Calculated properties

compound	system	functional	remark	log10 of the uptake rate on Cu(111) over that on SiOCH (150 °C)	log10 of the uptake rate on Cu(111) over that on SiOCH (250 °C)
uncovered Cu(111) compared with a SiOCH surrogate, methylated amorphous SiO2 carrying 2.8 Si-bound CH3 and 1.4 OH per nm²	initial uptake of RuO4 after the inhibitor hexanethiol (100 Pa; a full layer wherever it stays), precursor pressure of 10 Pa	transition-state theory on r2SCAN+rVV10 (no better than guessing on published processes)	this method missed its lab check on sticking probabilities; first steps on ideal surfaces, not a film's selectivity; one patch of a glass that a learned potential made; the slab may have a lower form; this approach missed its lab check on selectivity; uptake on Cu(111) is rough; uptake on SiOCH may be too low	-0.2	0.0